Calculated properties

With rev-vdW-DF2, we obtain for the reaction Ru(dmbd)* + O* → Ru* + CH3C(CH2)C(CH2)(CH3)O* on Ru(0001) (dmbd: 2,3-dimethylbutadiene) (remark: this method puts whole depositions too far uphill) a reaction energy E_rxn, non-interacting separate adsorbates of 1.17 eV.
With rev-vdW-DF2, we obtain for the reaction of adsorbed H2O with adsorbed Br to give adsorbed HBr and adsorbed OH on Mo(110) pre-covered with 6.2 Br atoms per nm² (1.12 nm² cell) (remark: not checked against measurements) a reaction energy E_rxn, non-interacting separate adsorbates of 1.08 eV.